β-Si3N4(0001) with 6.0 NH2 and 6.0 NH per nm², band of the C-C stretch of CH bonded to two C (mixed with the bend of CH bonded to two C; the highest in wavenumber of 3 such; 2 modes per cell) at the reacting site after the step N-H* + SiPh(OMe)3 → N-SiPh(OMe)2* + MeOH, 1.5 nm² cell; rev-vdW-DF2 (remark: such values missed their lab check in r2SCAN+rVV10; the product may have lower forms); mean harmonic wavenumber weighted by IR intensity 1579 cm^-1
hydroxylated α-cristobalite SiO2(101) (single silanols, 4.9 OH/nm²), band of the Si-O stretch of OH bonded to Hf and Si (one mode per cell) at the reacting site after the step O-HfCl3* + NH3 → O-HfCl2(NH2)* + HCl (earlier: HfCl4 binds at O-H and loses Cl as HCl), 1.6 nm² cell; r²SCAN+rVV10 (remark: such values missed their lab check in r2SCAN+rVV10; the product may have lower forms); harm. freq. 836 cm^-1; harmonic frequency with H replaced by D 852 cm^-1
(111)-oriented silicon with hydrogen surface termination outside the reaction site, band of the Si-H stretch of SiH bonded to three Si (2 modes per cell) beside the reacting site before the step SiH2Cl2(g) → SiHCl2* + H* (at two neighbouring top atoms (bare Si and bare Si)), 1.2 nm² cell; PBEsol; mean harmonic wavenumber weighted by IR intensity 2090 cm^-1
2H-WS2 (space group P6_3/mmc, #194), C-N pair (C_S–N_S), 2H polytype, at the measured lattice, charge -1, C3v symmetry, local vibrational mode: the 2nd highest of 4, shared by the defect's C and N; RPBE; harm. freq. 627 cm^-1